DFT results

compound & space group & functional & remark & magnetocrystalline anisotropy (positive for an easy axis) [meV/atom] & magnetocrystalline anisotropy per volume (positive for an easy axis) [MJ/m³] \\
\hline
tetragonal FePt$_2$W & P4/mmm & PBEsol & doubtful: the k-mesh, or the interpolation on it, may be too coarse & 0.306 & 3.437 \\